{"formula": "rhombohedral ZnInGaO4 (indium gallium zinc oxide)", "sg": "#160", "case": "substitutional hafnium impurity at the zinc site, modeled as ordered, charge state q = +2", "xc": "DFT-r2SCAN", "off-centre shift of hafnium relative to the lattice site [Å]": 0.05}
{"formula": "gas-phase DEA channel SiCl(OSiH3) + e⁻ → SiCl⁻ + SiH3O", "xc": "ωB97M-V//ωB97X-D3(BJ)", "remark": "not checked against measurements", "minimum energy thermochemically required for the reaction at 0 K [eV]": 4.41}
{"formula": "an isolated pair of neutral H and Fe atoms", "case": "lowest electronic state found, head-on collision, by centre-of-mass energy", "xc": "scalar-relativistic MP2", "remark": "not checked against measurements", "r_min at 3 eV [Å]": 0.981, "r_min at 10 eV [Å]": 0.804, "r_min at 30 eV [Å]": 0.616, "r_min at 100 eV [Å]": 0.4257, "r_min at 300 eV [Å]": 0.2819, "r_min at 1000 eV [Å]": 0.1525}
{"formula": "the gas-phase reaction Sn(SiMe3)Cl3 → SnCl3 + SiMe3", "xc": "ωB97M(2)//PBE0-D3(BJ)", "enthalpy of bond dissociation at 298 K [kJ mol⁻¹]": 309.0}
{"formula": "bare W(110)", "case": "reaction Ru(tmm)(CO)3 → Ru(tmm)(CO)2* + CO* (Ru(tmm)(CO)3 = tricarbonyl(trimethylenemethane)ruthenium) at a full inhibitor layer of pyridine (bound by pyridine → C5H4N* + ½ H2; 4.7 per nm²), 1.48 nm² cell, gas at 10 Pa", "xc": "transition-state theory on r2SCAN+rVV10", "remark": "not checked against measurements; a higher saddle may lie on the way; an unconfirmed saddle; the inhibitors move aside, over an unknown barrier; with estimated vibrations", "log10 of the net turnover frequency in s⁻¹ at 150 °C, neglecting competing reactions": -27.8, "log10 of the net turnover frequency in s⁻¹ at 250 °C, neglecting competing reactions": -23.1, "log10 of the net turnover frequency in s⁻¹ at 350 °C, neglecting competing reactions": -19.9}
{"formula": "4H-silicon carbide", "case": "vacancy on the carbon sublattice next to a substitutional germanium impurity at the silicon site, 4H polytype, +2 charge state, at the C site with 4 Si neighbors at 1.89 Å and the Si site with 4 C neighbors at 1.89–1.90 Å", "xc": "DFT-r2SCAN", "remark": "such values missed their lab check; the frozen core may make Si's shifts 10 to 20% too large", "ΔEB(Si 2p) relative to the perfect crystal (initial state, mean of 2 atoms 2.5 Å from the defect centre) [eV]": 1.42, "initial-state ΔBE(Si 2p) vs. defect-free crystal (single atom at r = 2.6 Å from defect center) [eV]": 1.53}
{"formula": "α-cristobalite SiO2(101) surface with 4.9 single silanol groups per nm²", "case": "N atom (in C7H11NZr; bonded to 2 C and Zr; accepting an H bond from O) of the adsorbed product of the step O-Zr(C5H5)(NMe2)2* + H → O-Zr(C5H5)(NMe2)* + HNMe2 (earlier: ZrCp(NMe2)3 binds at O-H and loses NMe2 as HNMe2), adsorption density 0.61 nm⁻²", "xc": "PBEsol ΔSCF on r2SCAN+rVV10 geometries", "remark": "not checked against measurements; the product may have lower forms", "N 1s core-level shift relative to N bonded to 2 C and Zr in gas-phase ZrCp(NMe2)3 [eV]": 0.02}
{"formula": "bare Ru(0001)", "case": "reaction Ru(EtCp)(dmpd) → C14H19Ru* + H* (by C-H scission; Ru(EtCp)(dmpd) = (2,4-dimethylpentadienyl)(ethylcyclopentadienyl)ruthenium) at a full inhibitor layer of bis(dimethylamino)dimethylsilane (bound by SiMe2(NMe2)2 → SiC6H17N2* + ½ H2; 1.9 per nm²), less one molecule per cell,, 1.57 nm² cell, gas at 10 Pa", "xc": "transition-state theory on optB88-vdW//r2SCAN+rVV10", "remark": "not checked against measurements; an unconfirmed saddle; assumes that the H is carried off; with estimated vibrations", "log10 of the net turnover frequency in s⁻¹ at 150 °C, neglecting competing reactions": 4.2, "log10 of the net turnover frequency in s⁻¹ at 250 °C, neglecting competing reactions": 4.1, "log10 of the net turnover frequency in s⁻¹ at 350 °C, neglecting competing reactions": 4.1}
{"formula": "AlI adsorbed on Al-terminated γ-TiAl(110)", "xc": "detailed balance with unit sticking on r2SCAN+rVV10//rev-vdW-DF2", "remark": "the same calculation in rev-vdW-DF2 missed its lab check on binding energies; the slab's lower magnetic state isn't used", "log10 of the rate constant for desorption in s⁻¹ at 200 °C": -14.6, "log10 of the rate constant for desorption in s⁻¹ at 300 °C": -9.3, "log10 of the rate constant for desorption in s⁻¹ at 400 °C": -5.6}
{"formula": "gas-phase reaction IrCp(C2H4)2 + H2 → IrH(C2H4)2 + CpH", "xc": "CCSD(T)//PBE0-D3(BJ)", "remark": "not checked against measurements", "ΔH_rxn at 298 K [kJ mol⁻¹]": 195.8}
{"formula": "amorphous HfO2 with 6.7×10¹⁴ OH/cm²", "case": "dimethylbis(methylcyclopentadienyl)hafnium adsorbed on a full inhibitor layer of (dimethylamino)trimethylsilane (bound by SiMe3(NMe2) + H* → SiC3H9* + C2H7N; 2.5 per nm²), in-plane cell area 1.19 nm²", "xc": "transition-state theory on ωB97M-V//r2SCAN+rVV10", "remark": "not checked against measurements; one patch of a glass that a learned potential made; with estimated vibrations", "Arrhenius activation energy of molecular desorption at 250 °C [eV]": 0.78, "log10[k_des,mol (s⁻¹)] at 150 °C": 9.0, "log10[k_des,mol (s⁻¹)] at 250 °C": 10.8, "log10[k_des,mol (s⁻¹)] at 350 °C": 12.0}
{"formula": "a-In-Ga-O (cation ratio In:Ga = 1:5)", "case": "O atom (bonded to 1 In and 2 Ga; 3.37 Å from the defect) at an O vacancy (charge +2; the missing O was bonded to 4 Ga; nearest metals Ga at 2.2 Å, Ga at 2.2 Å, Ga at 2.5 Å, Ga at 2.7 Å and Ga at 3.5 Å)", "xc": "DFT-r2SCAN", "remark": "not checked against measurements; a learned potential made the glass; without the cell's charged background, about 0.2 eV higher per unit of positive charge; with the core hole its sign may differ", "O 1s binding energy shift in the initial-state approximation, relative to the O mean in the pristine film [eV]": 0.66, "O 1s binding energy shift without final-state effects, relative to the same atom in the absence of the defect [eV]": 0.34}
{"formula": "Hf0.5Zr0.5O2:Mg (Pca2₁, 3.12% cation-site substitution, 1.56% of O sites vacant for charge balance)", "case": "film orientation (111), biaxial strain +1%, one Zr16Hf15MgO63 SQS, switching path: uniform, via tetragonal", "xc": "DFT (LDA)", "remark": "not checked against measurements; the tetragonal structure is distorted", "barrier height for polarization switching [meV per formula unit]": 37.9, "end-point energy difference of the switching path (final minus initial) at fixed dopant arrangement [meV per formula unit]": 7.5, "Ps along c (ΔP/2) [μC/cm2]": 49.9}
{"formula": "reaction RhH(PF3)4(g) + 4 O3(g) → Rh(s) + 4 POF3(g) + 1/2 H2(g) + 4 O2(g)", "xc": "r2SCAN+rVV10//rev-vdW-DF2", "remark": "this method missed its lab check, putting depositions too far uphill", "reaction energy (electronic) [eV]": -16.95, "reaction free energy at 200 °C with each gas at 1 bar [eV]": -19.12, "reaction free energy at 300 °C with each gas at 1 bar [eV]": -19.56, "reaction free energy at 400 °C with each gas at 1 bar [eV]": -20.00}
{"formula": "Sn_6/Si(100)-p(2×2), clean, asymmetric dimers", "case": "most favorable adsorption geometry found, cluster unreacted with the surface", "xc": "r2SCAN+rVV10", "remark": "this method missed its lab check; may include a change of the surface itself; a larger cell may hold a lower, longer shape; the flat form isn't level", "energy released per atom when isolated adatoms aggregate into the cluster (positive if exothermic) [eV]": 0.28, "energy to remove one atom from the cluster as an isolated adatom [eV]": -0.13}
{"formula": "step NH3* + O* → NH2* + OH* on RuAl(100) with Al termination", "xc": "rev-vdW-DF2", "remark": "this method missed its lab check; a lower minimum lies just before the saddle; the top lies below the separated reactants or products", "activation barrier with respect to the separately adsorbed reactants [eV]": -0.23}
{"formula": "Ir_2 cluster on the clean RuO2(110) surface", "xc": "DFT-PBEsol", "remark": "the slab's magnetism may be an artefact; the same calculation in r2SCAN+rVV10 missed its lab check; reactions weren't searched for, so a lower one may exist", "energy of the surface-bond-breaking configuration relative to the lowest-energy intact configuration [eV]": -1.04}
{"formula": "gas-phase proton-transfer reaction Ni(CH2CHCH2)2 + HCOOH → Ni(CH2CHCH2)(HCOO) + CH3CHCH2", "xc": "ωB97M-V//ωB97X-D3(BJ)", "remark": "this method missed its lab check on transition metals' reaction enthalpies", "ΔrH(298 K) [kJ mol⁻¹]": -44.1, "ΔG of reaction at 100 °C and 1 bar [kJ mol⁻¹]": -51.0, "ΔG of reaction at 200 °C and 1 bar [kJ mol⁻¹]": -52.8, "ΔG of reaction at 300 °C and 1 bar [kJ mol⁻¹]": -54.6, "ΔG of reaction at 400 °C and 1 bar [kJ mol⁻¹]": -56.2}
{"formula": "free-standing defect-free h-BN monolayer with one Ru adatom, at 2% biaxial tensile strain", "case": "adsorbed state, 72-atom supercell of the sheet", "xc": "r2SCAN+rVV10", "highest occupied level relative to vacuum on the atom side [eV]": -4.20, "lowest unoccupied eigenvalue aligned to the electrostatic vacuum potential on the atom's side [eV]": -2.76}
{"formula": "wurtzite Al0.75Sc0.25N with Ga on 16.7% of the cation sites", "case": "stress-free, one quasi-random Al28Sc12Ga8N48 cell", "xc": "r2SCAN+rVV10", "static k value perpendicular to the c-axis at fixed strain": 9.34, "static dielectric tensor component ε33 at fixed strain": 11.99}
{"formula": "CH2NH* on the Si-terminated RhSi(011) surface (MnP structure type, axes b < a < c)", "xc": "r2SCAN+rVV10//rev-vdW-DF2", "remark": "the same calculation in rev-vdW-DF2 missed its lab check", "adsorption energy ΔE_ads (exothermic negative) [eV]": -1.69, "formation energy taking CH4(g), NH3(g) and H2(g) as reference states [eV]": 1.00}
{"formula": "cubic C (carbon)", "sg": "#227", "case": "silicon-vacancy complex, most stable configuration of each charge state", "xc": "DFT-r2SCAN", "charge-state transition level (-/2-) referenced to the VBM [eV]": 1.91, "pressure derivative of the (-1/-2) level position above the valence-band maximum [meV/GPa]": 0, "pressure coefficient of the energy separation from the (-1/-2) level up to the CBM [meV/GPa]": 5}
{"formula": "an N vacancy near the interface of SiO2 on Si3N4", "case": "3.6 Å into the amorphous Si3N4 from interface 2, at a site bonded to 3 Si", "xc": "HISS", "remark": "one site in one model; not converged with the cell's size; the same calculation in HSE06 missed its lab check", "thermodynamic transition level ε(+1/0) relative to the valence band maximum of amorphous Si3N4 [eV]": 1.95}
{"formula": "monoclinic zirconium dioxide", "case": "substitutional silicon impurity at the zirconium site, charge -1, spin 1/2, about C1 symmetry, nucleus: Zr with 7 O at 2.04 to 2.28 Å, 3.46 Å from the atom with the most spin", "xc": "DD-PBE0 on HSE06 geometries", "remark": "the isotropic part lacks core polarization", "⁹¹Zr anisotropic hyperfine coupling constant b (A∥ = a + 2b) [MHz]": -1.20}
{"formula": "P21/c-phase Hf0.5Zr0.5O2 doped with lanthanum (6.25% of cations), with oxygen vacancies on 1.56% of oxygen sites for charge compensation and on another 3.12% without compensation", "case": "fully relaxed, single Hf15Zr15La2O61 SQS", "xc": "DFT-HSE06", "remark": "not checked against measurements", "pseudocubic lattice parameter, shortest axis [Å]": 5.148, "length of the middle pseudocubic axis [Å]": 5.224, "length of the longest pseudocubic cell edge [Å]": 5.316}
{"formula": "clean, atomically flat fcc Cu(100)", "case": "(1×1) surface cell", "xc": "r2SCAN + Boltzmann transport", "remark": "this method missed its lab check", "diffuse scattering fraction 1 - p (0 for specular scattering)": 0.005, "dρ/d(1/t) per surface in the thick-film limit [μΩ cm nm]": 0.06, "diffuse scattering fraction 1 - p before relaxation (0 for specular scattering)": 0.004, "dρ/d(1/t) per surface in the thick-film limit for specularity parameter p = 0 [μΩ cm nm]": 11.41}
{"formula": "single gas-phase pair of neutral Co and Ge atoms", "case": "lowest electronic state found, classical scattering, repulsive part of the potential, vs. center-of-mass energy", "xc": "scalar-relativistic PBE0", "remark": "not checked against measurements", "cross section for momentum transfer at an energy of 100 eV [Å²]": 3.57, "cross section for momentum transfer at an energy of 300 eV [Å²]": 2.25, "cross section for momentum transfer at an energy of 1000 eV [Å²]": 1.19, "cross section for momentum transfer at an energy of 3000 eV [Å²]": 0.604}
{"formula": "the reaction 9 Cu(P(CH3)3)Cp(g) + 13 [Al(CH3)2Cl]2(g) → Cu9Al4(s) + 9 AlCp(g) + 13 Al(CH3)Cl2(g) + 9 P(CH3)3(g) + 39 CH3(g)", "xc": "ωB97M-V with measured sublimation enthalpies and rev-vdW-DF2's formation energy of the solid", "remark": "this method missed its lab check", "change in enthalpy on reaction, ΔH, at 298 K [eV]": 88.89}
{"formula": "5-atom cobalt nucleus on clean WC(0001) (W-terminated)", "case": "most favorable adsorption geometry found, cluster unreacted with the surface", "xc": "RPBE", "remark": "the same calculation in r2SCAN+rVV10 missed its lab check", "energy released per atom when isolated adatoms aggregate into the cluster (positive if exothermic) [eV]": 0.15, "energy to remove one atom from the cluster as an isolated adatom [eV]": 0.46, "formation energy per atom relative to the bulk metal [eV]": 0.23, "cohesive energy per atom of the adsorbed cluster, including its bonding to the surface, vs. free atoms (positive = bound) [eV]": 4.12, "fragmentation energy into adsorbed clusters of 3 and 2 atoms [eV]": 0.52}
{"formula": "the reaction Co(CO)3(NO)* → Co(CO)3* + NO* on Al/Co-terminated CoAl(110)", "xc": "rev-vdW-DF2", "remark": "this method missed its lab check; the program warned about an electronic state; no saddle was found on the path", "barrier along the proposed path, relative to the adsorbed reactant [eV]": 0.12, "energy of the highest point on the proposed path relative to the gas-phase reactant [eV]": -2.73}
{"formula": "Bi-doped tetragonal (P42/nmc) HfO2 with Bi on 12.5% of cation sites and compensating vacancies on 3.12% of O sites", "case": "fully relaxed, single Hf28Bi4O62 SQS", "xc": "DFT-HSE06", "remark": "not checked against measurements; the tetragonal cell is distorted, and is tetragonal only on average", "pseudocubic lattice parameter, shortest axis [Å]": 5.124, "length of the middle pseudocubic axis [Å]": 5.127, "length of the longest pseudocubic cell edge [Å]": 5.212}
{"formula": "substitutional N at the O site in a-InGaZnO with In:Ga:Zn = 3:2:1", "case": "on a host O site, original nearest neighbours Ga (1.85 Å), Ga (1.97 Å), In (2.25 Å) and In (2.63 Å)", "xc": "DD-PBE0", "remark": "a learned potential made the glass; not checked against measurements, and a related check on crystals missed; a single hole may be bound too weakly; one site in one model; includes a lasting rearrangement of the glass", "charge-state transition level (0/-) under the CBM [eV]": 1.63, "charge-state transition level (0/-) referenced to the VBM [eV]": 1.72}